Computed values

At the CCSD(T)//ωB97X-D3(BJ) level, bond scission in a free SeO(OH)2 molecule to form SeO(OH) and OH (remark: not checked against measurements) shows a bond strength (BDE, 0 K) of 2.93 eV.
At the CCSD(T)//ωB97X-D3(BJ) level, bond scission in a free RuH(CO) molecule to form RuH and CO (remark: not checked against measurements) shows a bond strength (BDE, 0 K) of 2.17 eV.
At the ωB97M-V//ωB97X-D3(BJ) level, the BHI + I channel of gas-phase BHI2 dissociation (remark: not checked against measurements) shows a bond strength (BDE, 0 K) of 3.52 eV.
According to PBE0-D3(BJ)//ωB97X-D3(BJ), the gas-phase dissociation BMeF2 → BMeF + F (remark: not checked against measurements) has a bond strength (BDE, 0 K) of 7.21 eV.
At the PBE0-D3(BJ)//ωB97X-D3(BJ) level, the gas-phase dissociation GaMe2(SiH3) → GaMe(SiH3) + CH3 (remark: not checked against measurements) shows a bond strength (BDE, 0 K) of 3.03 eV.
According to ωB97M-V//ωB97X-D3(BJ), the SiFI2 + H channel of gas-phase SiHFI2 dissociation (remark: not checked against measurements) has a bond strength (BDE, 0 K) of 3.74 eV.
According to B2GP-PLYP-D3(BJ)//ωB97X-D3(BJ), the gas-phase dissociation Zn(OH)(acac) → Zn(OH) + acac (acac: acetylacetonato) (remark: not checked against measurements) has a bond strength (BDE, 0 K) of 4.21 eV.
At the ωB97M-V//ωB97X-D3(BJ) level, the gas-phase dissociation AsHMe → AsMe + H (remark: not checked against measurements) shows a bond strength (BDE, 0 K) of 2.89 eV.
At the ωB97M-V//ωB97X-D3(BJ) level, bond scission in a free TiF3(OH) molecule to form TiF3 and OH (remark: not checked against measurements) shows a bond strength (BDE, 0 K) of 4.43 eV.
At the B2GP-PLYP-D3(BJ)//ωB97X-D3(BJ) level, the CHF2CFOCH2CF3 + F channel of gas-phase CF3CH2OCF2CHF2 dissociation (parent molecule: 1,1,2,2-tetrafluoroethyl 2,2,2-trifluoroethyl ether) (remark: not checked against measurements) shows a bond strength (BDE, 0 K) of 5.13 eV.
According to CCSD(T)//ωB97X-D3(BJ), the gas-phase dissociation Te(SiMe3)Cl → Te(SiMe3) + Cl (remark: not checked against measurements) has a bond strength (BDE, 0 K) of 2.56 eV.
According to r²SCAN-D4//ωB97X-D3(BJ), the gas-phase dissociation SiPh(OMe)3 → Si(OMe)3 + Ph (remark: not checked against measurements) has a bond strength (BDE, 0 K) of 4.21 eV.
According to r²SCAN-D4//ωB97X-D3(BJ), the gas-phase dissociation IrO2 → IrO + O (remark: not checked against measurements; includes a large, rough spin-orbit shift; a ground state's spin is unsure) has a bond strength (BDE, 0 K) of 5.78 eV.
At the ωB97M-V//ωB97X-D3(BJ) level, the Co(OH) + F channel of gas-phase CoF(OH) dissociation (remark: not checked against measurements; spin-contaminated) shows a bond strength (BDE, 0 K) of 5.32 eV.
According to B2GP-PLYP-D3(BJ)//ωB97X-D3(BJ), the gas-phase dissociation ZrCp2Cl → ZrCp2 + Cl (remark: not checked against measurements) has a bond strength (BDE, 0 K) of 5.33 eV.
According to CCSD(T)//ωB97X-D3(BJ), the gas-phase dissociation InMeBr → InBr + CH3 (remark: not checked against measurements) has a bond strength (BDE, 0 K) of 0.55 eV.
According to PBE0-D3(BJ)//ωB97X-D3(BJ), the gas-phase dissociation LaH(NHMe)2 → LaH(NHMe) + NHMe (remark: not checked against measurements) has a bond strength (BDE, 0 K) of 3.63 eV.
At the r²SCAN-D4//ωB97X-D3(BJ) level, the CClBr2 + I channel of gas-phase CClBr2I dissociation (remark: not checked against measurements) shows a bond strength (BDE, 0 K) of 1.43 eV.
According to PBE0-D3(BJ)//ωB97X-D3(BJ), the gas-phase dissociation W(iPr)Cl5 → WCl5 + iPr (remark: not checked against measurements) has a bond strength (BDE, 0 K) of 0.76 eV.
At the CCSD(T)//ωB97X-D3(BJ) level, the AlFBr + Br channel of gas-phase AlFBr2 dissociation (remark: not checked against measurements) shows a bond strength (BDE, 0 K) of 4.24 eV.
According to CCSD(T)//ωB97X-D3(BJ), the gas-phase dissociation LaO → La + O (remark: not checked against measurements; includes a large, rough spin-orbit shift; spin-contaminated; an atom's spin-orbit lowering may be too small) has a bond strength (BDE, 0 K) of 7.92 eV.
At the B2GP-PLYP-D3(BJ)//ωB97X-D3(BJ) level, the SiHCl2SiCl2 + Cl channel of gas-phase Si2HCl5 dissociation (parent molecule: pentachlorodisilane) (remark: not checked against measurements) shows a bond strength (BDE, 0 K) of 4.52 eV.
According to PBE0-D3(BJ)//ωB97X-D3(BJ), the gas-phase dissociation AlH(nBu) → AlH + nBu (remark: not checked against measurements) has a bond strength (BDE, 0 K) of 1.88 eV.
According to ωB97M-V//ωB97X-D3(BJ), the gas-phase dissociation HNEtMe → C2H5 + NHMe (parent molecule: ethylmethylamine) (remark: not checked against measurements) has a bond strength (BDE, 0 K) of 3.44 eV.